{"formula": "BeGaAlSiN4", "sg": "Pc", "xc": "r2SCAN meta-GGA", "bulk modulus B0 [GPa]": 218}
{"formula": "B16MgN16", "sg": "P3m1", "xc": "r2SCAN meta-GGA", "bulk modulus B0 [GPa]": 361}
{"formula": "Mn2Rh2Sb", "sg": "P4/nmm", "xc": "r2SCAN meta-GGA", "bulk modulus B0 [GPa]": 120}
{"formula": "GdAg14Cd6InSn6Te14Se14", "sg": "P1", "xc": "r2SCAN+rVV10", "bulk modulus B0 [GPa]": 42}
{"formula": "AsFe3GaTa2", "sg": "R3m", "xc": "r2SCAN meta-GGA", "bulk modulus B0 [GPa]": 223}
{"formula": "SiO2", "sg": "I-42d", "xc": "r2SCAN meta-GGA", "bulk modulus B0 [GPa]": 26, "measured": "SiO2 (amorphous, fused silica): bulk modulus = 38 GPa"}
{"formula": "BiGeSc", "sg": "Cmcm", "xc": "r2SCAN meta-GGA", "bulk modulus B0 [GPa]": 58}
{"formula": "CMo2Si3Zr3", "sg": "P63/mcm", "xc": "r2SCAN meta-GGA", "bulk modulus B0 [GPa]": 193}